Calculated properties

MoO(HSO4)(SO4) [P21/c] / r²SCAN+U+rVV10 / E_f -1.52 eV per atom
La3NiIr [C2/m] / r2SCAN / plasma energy 2.54 eV / root-mean-square Fermi velocity 3.16 ×10⁵ m/s / product of electrical resistivity ρ and carrier mean free path λ 25.2 ×10⁻¹⁶ Ω m² / lowest Drude plasma frequency 2.28 eV / maximum Drude plasma frequency 2.92 eV / ρ × λ (best axis) 19.8 ×10⁻¹⁶ Ω m²
YbCu2Ge2 [I4/mmm] / r2SCAN / compression modulus 97 GPa
La2Pt7Al12 [P-6] / r2SCAN / wavelength of the reflectance dip 440 nm / R at the reflectance dip 45 %
NiCu2Sn4 [C2/m] / r2SCAN / bare intraband plasma frequency ħω_p 6.18 eV / smallest principal Drude plasma energy ħω_p 5.72 eV / ħω of the lowest plasmon 14.54 eV / −ε1/ε2 at 633 nm 0.48 / solar absorptance at zero transmittance 29 % / fraction of daylight transmitted by a 10-nm-thick film 16 %
Ta5As4 [I4/m] / r2SCAN / Ta 5d partial density of states at the Fermi level per eV per Ta atom 0.41 / As 4s partial density of states at the Fermi level per eV per As atom 0.008 / As 4p partial density of states at the Fermi level per eV per As atom 0.11
Pd3Au [Pmmn] / r2SCAN / E_f -0.03 eV per atom
NiCoRhO4 [P4122] / r²SCAN+U / Ni 3d partial density of states at the Fermi level per eV per Ni atom 0.14 / Co 3d partial density of states at the Fermi level per eV per Co atom 0.32 / Rh 4d partial density of states at the Fermi level per eV per Rh atom 1.18 / O 2p partial density of states at the Fermi level per eV per O atom 0.23
Ag2CdSnTe2Se2 [Fmm2] / r²SCAN+rVV10 / elastic modulus c44 13.5 GPa / elastic modulus c55 17.3 GPa / elastic modulus c66 6.5 GPa
Rb2PuCl5 [Pnma] / r²SCAN+rVV10 / ratio of bulk modulus to shear modulus 1.86 / longitudinal speed of sound 3.01 km s⁻¹ / transverse acoustic velocity 1.68 km s⁻¹ / mean sound speed 1.87 km s⁻¹ / Debye temperature θD 181 K / minimum lattice thermal conductivity κ_min 0.38 W/mK
Mn2VGe [P4/mmm] / r2SCAN / total magnetic moment per atom 1.20 μ_B/atom
La2RuAuN [P4/mmm] / r2SCAN / Ru–N nearest-neighbor distance 1.92 Å / La–N nearest-neighbor distance 2.64 Å / La–Au nearest-neighbor distance 3.26 Å
Sn2SbTe4 [Cmmm] / r²SCAN+rVV10 / plasma energy 3.22 eV / root-mean-square Fermi velocity 4.65 ×10⁵ m/s / product of electrical resistivity ρ and carrier mean free path λ 25.3 ×10⁻¹⁶ Ω m² / lowest Drude plasma frequency 2.80 eV / maximum Drude plasma frequency 3.71 eV / ρ × λ (best axis) 19.5 ×10⁻¹⁶ Ω m²
AgAu6Sn [P-6m2] / r2SCAN / optical reflectivity R at 450 nm 57 % / optical reflectivity R at 550 nm 74 % / optical reflectivity R at 633 nm 77 % / optical reflectivity R at 650 nm 77 %
Mo3Rh4 [Immm] / r2SCAN / average volume per atom 14.4 A^3/atom
ordered LaHf0.5Zr0.5P2 [P2/m] / r2SCAN / compression modulus 107 GPa